Computed values

Sr3AuIn3Ge2 in P31m, neutral Sr vacancy, 27-atom cell, from the pure elements
functional: DFT-LDA
remark: doubtful: it includes the strain energy of another functional's geometry
ΔEf: 3.48 eV

Cu4Zn2SnGeSe8 in C2
functional: MACE-MPA-0 (machine-learned potential)
GH: 22.47 GPa
E_VRH: 59.41 GPa
highest phonon frequency at q = 0 for the cell used in the calculation: 224.4 cm^-1
enthalpy of mixing ΔH_mix from the I-4 end members Cu2ZnSnSe4 and Cu2ZnGeSe4: 3.719 meV/atom
νH: 0.322
isotropic aggregate VP: 3.987 km/s

RbCaCl3 in R3c, (11-20) surface, 3.8 Å film
functional: r²SCAN
calculated minimum vertical band gap: 5.248 eV

RbPO2H2 in Pnma, No. 62, Cs_Rb, Cs doping level: 25%
functional: B1WC
calculated largest energy gap near the Fermi level: 6.571 eV
calculated energy gap between occupied and unoccupied states: 6.571 eV

YPtAg2 in I4/mmm, No. 139, Mg_Ag, 1-in-18 replacement
functional: r2SCAN+SOC
near-Fermi-level density of states (DOS, window half-width ≈ 0.4 eV): 0.299 states/eV per atom

CaCoF4 in I41/a
functional: MACE-MPA-0 (machine-learned potential)
remark: doubtful: the cell is unstable against strain in DFT
GH: 26.16 GPa
E_VRH: 70.07 GPa
c11: 123.5 GPa
c12: 62.05 GPa
c13: 43.21 GPa
c33: 112.9 GPa

FeIr3Ga2 in P4/mmm, (101) surface, 8.5 Å film
functional: HSE
calculated band-gap energy: 0.00 eV

ScAgSe2 in P212121, (100) surface, 6.0 Å film
functional: HISS+SOC
electron affinity: 3.70 eV